DFT results

r2SCAN meta-GGA gives Y₃CoGa₃Sn₂ (space group No. 189) a slope of ln(magnetic moment) vs. ln(volume) of 4.31 and a bulk modulus −V(∂P/∂V) of 70.6 GPa.
r2SCAN meta-GGA gives BaNi₃Au₂ (space group No. 191) a slope of ln(magnetic moment) vs. ln(volume) of 2.23 and a bulk modulus −V(∂P/∂V) of 102 GPa.
r2SCAN+U gives Ca₂NiCoO₆ (space group No. 87) a slope of ln(magnetic moment) vs. ln(volume) of 1.74 and a bulk modulus −V(∂P/∂V) of 147 GPa.
r2SCAN meta-GGA gives YSc2As (space group Cmcm) a slope of ln(magnetic moment) vs. ln(volume) of 1.21 and a bulk modulus −V(∂P/∂V) of 71.9 GPa.
r2SCAN meta-GGA predicts that FePd₂Au₃ (space group No. 2) has a slope of ln(magnetic moment) vs. ln(volume) of 0.17 and a bulk modulus −V(∂P/∂V) of 163 GPa.
r2SCAN meta-GGA predicts that V₅P₃N (space group No. 193) has a slope of ln(magnetic moment) vs. ln(volume) of 10.9 and a bulk modulus −V(∂P/∂V) of 198 GPa.
r2SCAN meta-GGA gives Mg₂MnCr₃S₈ (space group No. 166) a slope of ln(magnetic moment) vs. ln(volume) of 0.39 and a bulk modulus −V(∂P/∂V) of 84.9 GPa.
r2SCAN meta-GGA predicts that MgFeGe (space group No. 129) has a slope of ln(magnetic moment) vs. ln(volume) of 0.69 and a bulk modulus −V(∂P/∂V) of 87.3 GPa.
r2SCAN meta-GGA gives Y4AgZn (space group P4/mmm) a slope of ln(magnetic moment) vs. ln(volume) of -0.57 and a bulk modulus −V(∂P/∂V) of 54.3 GPa.
r2SCAN meta-GGA predicts that Ta2FePd (space group P4/mmm) has a slope of ln(magnetic moment) vs. ln(volume) of 2.47 and a bulk modulus −V(∂P/∂V) of 208 GPa.
r2SCAN+rVV10 predicts that PdCr₂Te₆ (space group No. 162) has a slope of ln(magnetic moment) vs. ln(volume) of 0.33 and a bulk modulus −V(∂P/∂V) of 34.3 GPa.
r2SCAN meta-GGA predicts that Mg₂FeCuGa₄ (space group No. 38) has a slope of ln(magnetic moment) vs. ln(volume) of 1.09 and a bulk modulus −V(∂P/∂V) of 82.8 GPa.